Rh4Y3Zr (P4/mmm) ((001) in-plane biaxial strain of -2%) was studied in PET-OMAD-S (machine-learned potential), where its energy difference ΔE with respect to the unstrained lattice equals 7.306 meV per atom and its average in-plane stress (tensile positive) equals -3.208 GPa.

Within DFT (PBEsol), Sc5CoGa4 (P4/mmm) (-1% biaxial strain in the (001) plane) (remark: doubtful) is found to have an energy difference ΔE with respect to the unstrained lattice of 0.818 meV per atom.